Computed values

orthorhombic RbNa2H3 [#71] was studied in N12-SX, where its theoretical smallest direct gap equals 4.165 eV.